Compound	Space group	System	Functional	Result
C10H8CdClN3O2 (100) surface	P-1, triclinic	half a layer of H termination above H	r2SCAN+rVV10	outward shift δz of outer H atoms with respect to mid-slab 0.02 Å
brannerite-type ZnV2O6 (100) surface	-	half a layer of Zn termination above O	DFT-r2SCAN	outward shift δz of outer Zn atoms with respect to mid-slab -0.79 Å
CaBi3O6	R-3	(3-2-12) surface, ending in half a plane of O over 2 O (out of 3 O), O (out of 3 O), half a plane of O and O	DFT-r2SCAN	outward shift δz of outer O atoms with respect to mid-slab -0.81 Å
Zr2TiAl (111) surface	Fm-3m, cubic	half a layer of Al termination above Zr	DFT-r2SCAN	outward shift δz of outer Al atoms with respect to mid-slab -0.40 Å